Simulation summary

At the r2SCAN on r2SCAN+rVV10 geometries level, intact adsorbed AlHMe2 on adsorbate-free Rh (111) facet (surface coverage 1.01 nm⁻²) (remark: at best metastable, as a reacted form is lower) shows a Φ_(surface+adsorbate) of 4.70 eV.

At the r2SCAN on r2SCAN+rVV10 geometries level, intact adsorbed GaMe3 on Ru(0001)-(2×2) with 0.25 ML of O in hcp sites (surface coverage 0.99 nm⁻²) (remark: at best metastable, as a reacted form is lower) shows a Φ_(surface+adsorbate) of 5.04 eV.

According to r2SCAN on r2SCAN+rVV10 geometries, reacted CO2 (split into O (on Mo) and CO (on Mo)) on adsorbate-free Mo (110) facet (surface coverage 0.89 nm⁻²) (remark: other products may be lower) has a Φ_(surface+adsorbate) of 4.84 eV.

At the r2SCAN on r2SCAN+rVV10 geometries level, intact adsorbed SiH2Cl2 on bare RuAl(110) (coverage 1.00 per nm²) (remark: at best metastable, as a reacted form is lower) shows a Φ_(surface+adsorbate) of 3.88 eV.

According to r2SCAN on r2SCAN+rVV10 geometries, intact adsorbed HexSH on bare TiN (100) substrate (surface coverage 0.86 nm⁻²) has a Φ_(surface+adsorbate) of 2.20 eV.

At the r2SCAN on r2SCAN+rVV10 geometries level, intact adsorbed SiH3 on adsorbate-free Cu (111) facet (surface coverage 1.14 nm⁻²) shows a Φ_(surface+adsorbate) of 4.74 eV.

According to r2SCAN on r2SCAN+rVV10 geometries, intact adsorbed CO2 on adsorbate-free W (110) facet (surface coverage 0.88 nm⁻²) (remark: at best metastable, as a reacted form is lower) has a Φ_(surface+adsorbate) of 5.12 eV.

At the r2SCAN on r2SCAN+rVV10 geometries level, intact adsorbed Br2 on p(2×2)-O/Ir(111) (0.25 ML, fcc hollow) (surface coverage 0.98 nm⁻²) (remark: at best metastable, as a reacted form is lower) shows a Φ_(surface+adsorbate) of 6.02 eV.